DFT results

SrLaN [P4/nmm]; PBEsol; heat of formation -0.8 eV/atom
Hf4Pd5In [#123]; r2SCAN; heat of formation -0.6 eV/atom